Calculated properties

RbTe (Pbam) | PBEsol (remark: without LO-TO splitting) | highest-frequency Γ mode without LO–TO splitting: 157 cm^-1
Cd2ZnS3 (P63mc) | HSE06 (remark: without LO-TO splitting) | highest-frequency Γ mode without LO–TO splitting: 332 cm^-1
LaH2Br (R-3m), at a pressure of 3 GPa | HSE06+D3 (remark: without LO-TO splitting) | highest-frequency Γ mode without LO–TO splitting: 1176 cm^-1
SrMg2PtPb (I4mm) | r2SCAN (remark: without LO-TO splitting) | highest-frequency Γ mode without LO–TO splitting: 258 cm^-1
MoP2 (C2/m), +1.5% biaxial strain in the (001) plane | r2SCAN (remark: without LO-TO splitting) | highest-frequency Γ mode without LO–TO splitting: 447 cm^-1
NaCd2GaSe3S (Cm) | r2SCAN (remark: without LO-TO splitting) | highest-frequency Γ mode without LO–TO splitting: 335 cm^-1
Sr2ZnPAs (Cmc21) | PBEsol (remark: without LO-TO splitting) | highest-frequency Γ mode without LO–TO splitting: 260 cm^-1
TiNbAu (P4/nmm), at a pressure of 16 GPa | SevenNet-l3i5 (machine-learned potential) (remark: without LO-TO splitting) | highest-frequency Γ mode without LO–TO splitting: 241 cm^-1